Simulation summary

LC-ωPBE-D3(BJ)/SMD//B3LYP-D4 predicts that the aqueous cleavage of the Ge-H bond of GeH2(SiH3)-H (a cluster model of SiGe) by F⁻ (3 further explicit waters, etchant at 1 mol/L, direct path with no adduct) (remark: this method missed its lab check) has a Gibbs energy of the transition state relative to the separated reactants (Ge-F forms, Ge-O forms, Ge-H breaks and H transfer, 25 °C) of 174.5 kJ/mol.
PBE0-D3(BJ)/SMD//B3LYP-D4 predicts that H₂O₂/HF oxidation of the Ge-Ge bond in GeH₂(GeH₃)-GeH₃, a cluster model of germanium, in water (3 further explicit waters, etchant at 1 mol/L, its parts already together, one-step oxidation) (remark: this method missed its lab check) has a GTS − G_reactants (separated reactants) for making 2 Ge-O bonds, breaking Ge-Ge and O-O and transferring 2 H, at 25 °C of 142.0 kJ/mol.
ωB97M-V/C-PCM//B3LYP-D4 predicts that the aqueous cleavage of the Sn-O bond of Sn(OH)-OSnOH (a cluster model of SnO) by water (3 further explicit waters, in pure water, hydrolysis) (remark: this method missed its lab check; no saddle was found, so a constrained structure stands in for it; includes the metal's uptake of water; the metal may hold too few waters; forms with a further bridge, which can be much lower, were left out) has a Gibbs energy of the activated complex for tin–oxygen bond rupture minus that of the isolated reactants at 25 °C of -70.2 kJ/mol.
ωB97M-V/SMD//B3LYP-D4 gives the Ge–H bond of the SiGe model cluster GeH₂(SiH₃)–H oxidized by aqueous CH3C(O)OOH in the presence of HF (3 further explicit waters, etchant at 1 mol/L, its parts already together, one-step oxidation) (remark: this method missed its lab check; probably too high, as this functional overestimates saddles with a long O-O bond) a Gibbs free energy of the transition state (Ge–O and H–O formation, Ge–H and O–O cleavage) relative to the separated reactants at 25 °C of 130.7 kJ/mol.
ωB97M-V/SMD//B3LYP-D4 predicts that the aqueous oxidation of the Si-H bond of SiH2(GeH3)-H (a cluster model of SiGe) by H2O2 with HCl (3 further explicit waters, etchant at 1 mol/L, its parts already together, one-step oxidation) (remark: this method missed its lab check; probably too high, as this functional overestimates saddles with a long O-O bond) has a Gibbs energy barrier ΔG‡ from separated reactants, new Si-O and H-O bonds, cleaved Si-H and O-O bonds and H transfer, 25 °C of 143.4 kJ/mol.
ωB97M-V/SMD//B3LYP-D4 predicts that H₂O₂/HCl oxidation of the Ge-Ge bond in GeH(GeH₃)₂-GeH₃, a cluster model of germanium, in water (3 further explicit waters, etchant at 1 mol/L, its parts already together, one-step oxidation) (remark: this method missed its lab check; probably too high, as this functional overestimates saddles with a long O-O bond) has a GTS − G_reactants (separated reactants) for making 2 Ge-O bonds, breaking Ge-Ge and O-O and transferring H, at 25 °C of 150.8 kJ/mol.
LC-ωPBE-D3(BJ)/SMD//B3LYP-D4 predicts that Si–Br bond scission by OH⁻(aq) in the Si(SiH₃)₃–Br cluster representing a halogen-etched Si surface (4 further explicit waters, etchant at 1 mol/L, direct path with no adduct) (remark: this method missed its lab check; no saddle was found, so a constrained structure stands in for it) has a relative free energy of the TS (Si-O formation, Si-Br cleavage and H transfer, separated reactants = 0, 25 °C) of 34.0 kJ/mol.